Computed values

[SCAN] In2SbSe in P4/mmm, #123: mean atomic volume = 26.1 Å³/atom